1. gas-phase NH$_3$ activation by NiCl$_2$ through oxidative addition to yield NiH(NH$_2$)Cl$_2$: transition-state theory with Eckart tunneling on PBE0-D3(BJ)//ωB97X-D3(BJ) (ωB97X-V for some structures) (remark: the same calculation in ωB97M-V missed its lab check on rates; needs a change of spin, so may be far slower; may be far slower at low pressure; the pair may be trapped as a complex) log10 of the high-pressure rate constant k$_∞$ (cm³ molecule⁻¹ s⁻¹) on the singlet potential energy surface at T = 100 °C -42.4, log10 of the high-pressure rate constant k$_∞$ (cm³ molecule⁻¹ s⁻¹) on the singlet potential energy surface at T = 200 °C -36.1, log10 of the high-pressure rate constant k$_∞$ (cm³ molecule⁻¹ s⁻¹) on the singlet potential energy surface at T = 300 °C -32.0, log10 of the high-pressure rate constant k$_∞$ (cm³ molecule⁻¹ s⁻¹) on the singlet potential energy surface at T = 400 °C -29.0
2. protonolysis channel of the gas-phase WCl$_6$ + HN(CH$_3$)$_2$ reaction leading to W(N(CH$_3$)$_2$)Cl$_5$ + HCl: transition-state theory with Eckart tunneling on PW6B95-D3(BJ)//ωB97X-D3(BJ) (remark: the same calculation in ωB97M-V missed its lab check on rates) decadic logarithm of the reaction rate constant in cm³ per molecule per second at 100 °C in the high-pressure limit -25.4, decadic logarithm of the reaction rate constant in cm³ per molecule per second at 200 °C in the high-pressure limit -23.1, decadic logarithm of the reaction rate constant in cm³ per molecule per second at 300 °C in the high-pressure limit -21.6, decadic logarithm of the reaction rate constant in cm³ per molecule per second at 400 °C in the high-pressure limit -20.5
3. gas-phase oxidative addition Ru(cymene) + H2O → RuH(cymene)(OH), cymene: p-cymene: transition-state theory with Eckart tunneling on PW6B95-D3(BJ)//ωB97X-D3(BJ) (ωB97X-V for some structures) (remark: the same calculation in ωB97M-V missed its lab check on rates; needs a change of spin, so may be far slower; may be far slower at low pressure) log₁₀ k$_∞$ at 100 °C (triplet PES, k$_∞$ in cm³ molec⁻¹ s⁻¹) -18.5, log₁₀ k$_∞$ at 200 °C (triplet PES, k$_∞$ in cm³ molec⁻¹ s⁻¹) -17.5, log₁₀ k$_∞$ at 300 °C (triplet PES, k$_∞$ in cm³ molec⁻¹ s⁻¹) -16.8, log₁₀ k$_∞$ at 400 °C (triplet PES, k$_∞$ in cm³ molec⁻¹ s⁻¹) -16.2
4. gas-phase abstraction Ir(EtCp)(chd) + H → Ir(cyclo[CH2CHCHCHCHCH])(EtCp) + H2, chd: 1,3-cyclohexadiene: transition-state theory with Eckart tunneling on PBE0-D3(BJ)//ωB97X-D3(BJ) (remark: not checked against measurements) decadic logarithm of the reaction rate constant in cm³ per molecule per second at 100 °C in the high-pressure limit -11.5, decadic logarithm of the reaction rate constant in cm³ per molecule per second at 200 °C in the high-pressure limit -11.4, decadic logarithm of the reaction rate constant in cm³ per molecule per second at 300 °C in the high-pressure limit -11.2, decadic logarithm of the reaction rate constant in cm³ per molecule per second at 400 °C in the high-pressure limit -11.1